(01-11) NiSb₂Zn surface (P-3m1, no. 164), non-spin-polarized by r2SCAN => surface formation energy 0.58 J/m²
(411) Ca₃Ga₄Ni₄ surface (I-43m, no. 217), non-spin-polarized by r2SCAN => surface formation energy 1.30 J/m²
SiB3 (Imma), (110) surface by r2SCAN => surface formation energy 2.04 J/m²
(103) ottemannite tin sesquisulfide surface by r2SCAN+rVV10 => surface formation energy 0.28 J/m²
(011) AgCa₂Pd₂ surface (Immm, no. 71) by r2SCAN => surface formation energy 0.97 J/m²
(010) In₃Pd₁₂Ta surface (Cmmm, no. 65) by r2SCAN => surface formation energy 1.42 J/m²
tetracyanoethylene (C₆N₄) (P2₁/c, no. 14), (012) facet by r2SCAN+rVV10 => surface formation energy 0.15 J/m²
(111) Heusler Ag₂InLa surface by r2SCAN => surface formation energy 0.97 J/m²
(211) CuMnO₁₀Te₄ surface (P4₂/nbc, no. 133) by r2SCAN+U => surface formation energy 0.56 J/m²
(113) B₁₀Rh₁₄Sr₅ surface (Fmmm, no. 69) by r2SCAN => surface formation energy 1.72 J/m²
(100) Co₃Ge₄ surface (C2/m, no. 12) by r2SCAN => surface formation energy 1.41 J/m²
(1-21) Co₁₃Ir₂ surface (P-1, no. 2) by r2SCAN => surface formation energy 2.28 J/m²
(112) GeNi₆V surface (P4/mmm, no. 123), non-spin-polarized by r2SCAN => surface formation energy 1.99 J/m²
Ga2TeSe2 (Cc), (110) surface by r2SCAN+rVV10 (remark: may be polar) => surface formation energy 0.55 J/m²
MgCd4Te5 (P3m1), (10-11) surface by r2SCAN+rVV10 (remark: perhaps lowered by a distortion) => surface formation energy 0.42 J/m²
(112) B₂C₂Mg surface (Cmce, no. 64) by r2SCAN => surface formation energy 1.87 J/m²